DFT results

SCAN gives tetragonal Li2K2SSe (space group P4mm) a theoretical largest E_g near the Fermi energy of 3.400 eV and a theoretical HOMO-LUMO energy gap ΔE_HL of 3.400 eV.